First-principles data

compound, case, functional, remark, ΔΔE_ads vs. clean surface (positive = weaker binding) [eV]
atomic I adsorbed on Ni/Si-terminated NiSi(111) precovered with 1.9 (EtCp) per nm², surface cell area 1.54 nm², optB88-vdW//rev-vdW-DF2, the same calculation in rev-vdW-DF2 missed its lab check on clean surfaces; the clean surface's cell may differ in width, -0.13
Co(iPr-amd)2 adsorbed on Co/Si-terminated CoSi(100) precovered with 3.8 I per nm², "1.56 nm² cell, iPr-amd: N,N'-diisopropylacetamidinate", optB88-vdW//rev-vdW-DF2, "the same calculation in rev-vdW-DF2 missed its lab check on clean surfaces; close to its periodic image, so may depend on the cell's size; the search may have missed a lower arrangement of the layer; the clean surface was searched harder than the layer; it binds differently on the clean surface", 2.03
NH3 on Ir(211) in the presence of preadsorbed Cp (1.6 × 10¹⁴ cm⁻²), surface cell area 1.82 nm², rev-vdW-DF2, this method missed its lab check on clean surfaces; the clean surface's cell may differ in width, 0.27
Si2Cl6 adsorbed on Si-terminated IrSi(011) (axes b < a < c) carrying 19.1 preadsorbed Ir per nm², surface cell area 1.57 nm², optB88-vdW//rev-vdW-DF2, the same calculation in rev-vdW-DF2 missed its lab check on clean surfaces; the surface itself rearranges; it binds differently on the clean surface, -0.18
H2O adsorbed on the (10-15) surface of ruthenium precovered with 1.2 dmbd per nm², "1.69 nm² cell, dmbd: 2,3-dimethylbutadiene", rev-vdW-DF2, this method missed its lab check on clean surfaces; the clean surface's cell may differ in width, 0.02
Al(CH3)2/Al-terminated Al3Ta(110) with an I precoverage of 5.7 nm⁻², surface cell area 1.4 nm², RPBE//rev-vdW-DF2, the same calculation in rev-vdW-DF2 missed its lab check on clean surfaces; an adsorbed state may be short-lived; it binds differently on the clean surface, -0.52
atomic Si adsorbed on Ni-terminated δ-Ni2Si(100) (axes b < a < c) precovered with 15.3 Si per nm², surface cell area 1.05 nm², r2SCAN+rVV10//rev-vdW-DF2, the same calculation in rev-vdW-DF2 missed its lab check on clean surfaces; the surface itself rearranges, 0.69
Al(CH3)2Cl adsorbed on Al-terminated θ-CuAl2(001) precovered with 1.1 iPr-amd per nm², "1.83 nm² cell, iPr-amd: N,N'-diisopropylacetamidinate", optB88-vdW//rev-vdW-DF2, the same calculation in rev-vdW-DF2 missed its lab check on clean surfaces; the clean surface's cell may differ in width, -0.10
CH2C(C)CH adsorbed on Al-terminated RuAl(100) precovered with 1.9 tmm per nm², "1.07 nm² cell, tmm: trimethylenemethane", r2SCAN+rVV10//rev-vdW-DF2, the same calculation in rev-vdW-DF2 missed its lab check on clean surfaces, -0.13
HCOOH coadsorbed with acac on Mo(321) (acac preadsorbed at 1.8 nm⁻²), "1.67 nm² cell, acac: acetylacetonate", RPBE//rev-vdW-DF2, the same calculation in rev-vdW-DF2 missed its lab check on clean surfaces; the layer has a lower arrangement that the search missed; the clean surface's cell may differ in width, 0.18
AlH(CH3)2 adsorbed on Al-terminated γ-TiAl(110) precovered with 7.3 I per nm², surface cell area 1.37 nm², r2SCAN+rVV10//rev-vdW-DF2, the same calculation in rev-vdW-DF2 missed its lab check on clean surfaces; the surface itself rearranges; the layer rearranges into a lower form than its reference; an adsorbed state may be short-lived; the layer has a lower arrangement that the search missed; the search may have missed a lower arrangement of the layer; may include a further rebuilding of the surface; the slab's lower magnetic state isn't used; it binds differently on the clean surface, 0.68
"SiH4(ads) on TiSi2(111) (C54 phase, Si-terminated, precovered with CH3 at 10.3 × 10¹⁴ cm⁻²)", surface cell area 1.36 nm², rev-vdW-DF2, this method missed its lab check on clean surfaces; the surface itself rearranges; a pose with a barely broken bond is lower; an adsorbed state may be short-lived; the layer has a lower arrangement that the search missed; may include a further rebuilding of the surface, -0.03
Nb(CH3)3Cl2* on Si-terminated NbSi2(10-12) precovered by CH3* at 6.5 nm⁻², surface cell area 1.53 nm², RPBE//rev-vdW-DF2, the same calculation in rev-vdW-DF2 missed its lab check on clean surfaces; the surface itself rearranges; may include a further rebuilding of the surface; it binds differently on the clean surface, -0.15
CH3 adsorbed on a NiAl(110) surface terminated by aluminum and nickel and already carrying 3.7 cyclopentadienyl ligands per square nanometer, surface cell area 1.64 nm², rev-vdW-DF2, this method missed its lab check on clean surfaces; the clean surface's cell may differ in width, -0.04
SiH3CH3 on Si-terminated CoSi2(111) with 1.3 iPr-amd nm⁻² preadsorbed, "1.49 nm² cell, iPr-amd: N,N'-diisopropylacetamidinate", RPBE//rev-vdW-DF2, the same calculation in rev-vdW-DF2 missed its lab check on clean surfaces; the clean surface's cell may differ in width, 0.03
Rh(MeCp)(chd) adsorbed on Rh(211) precovered with 1.7 (MeCp) per nm², "1.78 nm² cell, chd: 1,3-cyclohexadiene", optB88-vdW//rev-vdW-DF2, "the same calculation in rev-vdW-DF2 missed its lab check on clean surfaces; an adsorbed state may be short-lived; an adsorbate's ring lies on the surface, and has nearly left its metal; the layer has a lower arrangement that the search missed", 0.35